Sc2MgC4 (P2/m)
functional: r2SCAN meta-GGA
energy of formation: -0.21 eV per atom

Al2 Ga1 In1 N4 (#115)
functional: r2SCAN meta-GGA
energy of formation: -0.94 eV per atom

Au1 In1 Sb8 Zn2 (#4)
functional: r2SCAN meta-GGA
energy of formation: -0.06 eV per atom

Li1 N5 Si3 Zn1 (#4)
functional: HSE06 hybrid DFT
energy of formation: -1.02 eV per atom

Re4NiOs5 (Amm2)
functional: r2SCAN meta-GGA
energy of formation: -0.09 eV per atom

Br5 Cs1 Sn2 (#140)
functional: r2SCAN+rVV10
energy of formation: -1.18 eV per atom

ZnGaON (Pmc21)
functional: r2SCAN meta-GGA
energy of formation: -1.11 eV per atom

CuAl3SiAs4Te (P1)
functional: r2SCAN meta-GGA
energy of formation: -0.40 eV per atom

N2 Sn1 Zr1 (#160)
functional: HSE06 hybrid DFT
energy of formation: -0.64 eV per atom

Ca6 O12 Pd3 Sr1 (#5)
functional: r2SCAN meta-GGA
energy of formation: -2.28 eV per atom

Co1 Fe4 Pd1 (#156)
functional: r2SCAN meta-GGA
energy of formation: -0.05 eV per atom

Au2S (aurous sulfide) (#224)
functional: r2SCAN meta-GGA
energy of formation: -0.11 eV per atom